DFT results

| crystal | space group | system | theory | remark | result |
|---|---|---|---|---|---|
| ZrHfSiGe | No. 25 | - | optB86b-vdW | - | density of states within about 0.2 eV of the Fermi level 0.382 states/eV per atom |
| rock-salt NbC | Fm-3m | +1.5% biaxial strain in the (001) plane | DFT (PBE) | - | density of states within about 0.2 eV of the Fermi level 0.383 states/eV per atom; mean Fermi velocity 7.838 10⁵ m/s; energy relative to the unstrained cell 10.20 meV/atom; mean in-plane stress, positive in tension 10.32 GPa |
| MgW | No. 65 | +1.5% biaxial strain parallel to (001) | DFT (PBE) | - | density of states within about 0.2 eV of the Fermi level 0.551 states/eV per atom; mean Fermi velocity 4.973 10⁵ m/s; energy relative to the unstrained cell 8.806 meV/atom; mean in-plane stress, positive in tension 5.323 GPa |
| gallium-II | No. 220 | -0.5% biaxial strain parallel to (111) | DFT (r2SCAN) | - | density of states within about 0.2 eV of the Fermi level 0.373 states/eV per atom; energy relative to the unstrained cell -0.036 meV/atom; mean in-plane stress, positive in tension -0.369 GPa |
| Si5C3 | Cm | -1.6% biaxial strain in the (001) plane | DFT (r2SCAN) | - | density of states within about 0.2 eV of the Fermi level 0.109 states/eV per atom; energy relative to the unstrained cell 5.618 meV/atom; mean in-plane stress, positive in tension -4.569 GPa |
| perovskite ETO | No. 221 | -2.4% biaxial strain parallel to (110) | DFT (PBEsol) | doubtful | density of states within about 0.2 eV of the Fermi level 0.713 states/eV per atom; spin polarisation near the Fermi level 74.05 % |
| CrTaNb2N4 | R-3m | - | DFT (PBEsol) | doubtful | density of states within about 0.2 eV of the Fermi level 0.467 states/eV per atom; largest spin moment on one atom 2.178 μB |
| TaNbC$_{2}$ | No. 25 | in the TaNbN$_{2}$ lattice | optB86b-vdW | - | density of states within about 0.2 eV of the Fermi level 0.709 states/eV per atom; mean Fermi velocity 4.021 10⁵ m/s |
| WVAs2Cl2 | P-6m2 | - | PBE+D3(BJ) | - | density of states within about 0.2 eV of the Fermi level 0.611 states/eV per atom |
| hexagonal close-packed ruthenium | - | -1% biaxial strain parallel to (0001) | DFT (r2SCAN) | - | density of states within about 0.2 eV of the Fermi level 0.767 states/eV per atom; mean Fermi velocity 6.904 10⁵ m/s |
| La3YC | Pm-3m | - | DFT (PBEsol) | - | density of states within about 0.2 eV of the Fermi level 1.621 states/eV per atom |
| Ti$_{2}$TaMo$_{3}$ | No. 65 | ε$_{biax}$ = +2% in the (001) plane, all other strains zero | DFT (PBEsol) | - | density of states within about 0.2 eV of the Fermi level 1.095 states/eV per atom; energy relative to the unstrained cell 15.97 meV/atom; mean in-plane stress, positive in tension 8.222 GPa |
| Pd$_{5}$CaSe | No. 123 | - | DFT (PBEsol) | - | density of states within about 0.2 eV of the Fermi level 0.367 states/eV per atom; shear modulus (Hill average) 44.15 GPa; Young's modulus (Hill average) 119.0 GPa; elastic constant C11 177.8 GPa; elastic constant C12 119.2 GPa; elastic constant C13 97.75 GPa |
| ZrNiSi$_{4}$ | No. 166 | - | DFT (r2SCAN) | - | density of states within about 0.2 eV of the Fermi level 0.253 states/eV per atom |
| hcp technetium | - | uniaxial strain ε = +1.2% along [1$\bar{1}$00] | WC+SOC | - | density of states within about 0.2 eV of the Fermi level 0.980 states/eV per atom; mean Fermi velocity 5.022 10⁵ m/s |
| NiO (nickel(II) oxide) | No. 225 | -2.4% biaxial strain parallel to (001) | LDA (VWN) | doubtful | density of states within about 0.2 eV of the Fermi level 0.955 states/eV per atom; mean Fermi velocity 4.082 10⁵ m/s |